Computed values

Task: estimate the HSE06 hybrid DFT result for a zinc substitutional on titanium (Zn$_{Ti}$) in 1T-TiS$_2$ (P$\bar{3}$m1) (substituted fraction x = 1/9).
Answer: theoretical largest gap near E$_F$ 0.755 eV and theoretical occupied-unoccupied gap 0.000 eV
When undoped TiS2 (C6 (CdI2 type), P-3m1) is measured, the optical gap is 0.7 eV (298 K, near-stoichiometric, slightly Ti-rich).

Q: What does HSE06 hybrid DFT give for RuLaCa$_2$O$_6$ (R$\bar{3}$)?
A: The theoretical largest gap near E$_F$ is 2.415 eV, the theoretical occupied-unoccupied gap is 2.415 eV and the largest single-site spin moment (m$_{max}$) is 2.220 μB.

Task: estimate the DFT-LDA result for P substituting for S (site 3 of 3) in a sheet of Zr4S7Se (1 in 21).
Answer: theoretical largest gap near E$_F$ 0.892 eV and theoretical occupied-unoccupied gap 0.000 eV

Q: What does r2SCANh give for Sc$_2$Ge$_2$Se$_5$ (Cm)?
A: The theoretical largest gap near E$_F$ is 1.568 eV and the theoretical occupied-unoccupied gap is 1.568 eV.

Task: estimate the HSE06 hybrid DFT result for FeSbSe (P2$_1$/c).
Answer: theoretical largest gap near E$_F$ 1.272 eV and theoretical occupied-unoccupied gap 1.272 eV

Task: estimate the DSH result for a bromine substitutional on oxygen (Br$_{O}$) (site 1 of 7) in V$_4$Ba$_3$O$_{13}$ (C2/c) (substituted fraction x = 1/26) (remark: doubtful).
Answer: theoretical largest gap near E$_F$ 2.914 eV

Task: estimate the OFR2 result for a copper substitutional on magnesium (Cu$_{Mg}$) in Ga$_2$MgSe$_2$Te$_2$ (P1) (substituted fraction x = 1/5).
Answer: theoretical largest gap near E$_F$ 1.522 eV and theoretical occupied-unoccupied gap 0.000 eV

Task: estimate the HSE06 hybrid DFT result for O substituting for F (3-fold site) in KCd2F5 (Immm) (1 in 20) (remark: doubtful).
Answer: theoretical largest gap near E$_F$ 3.263 eV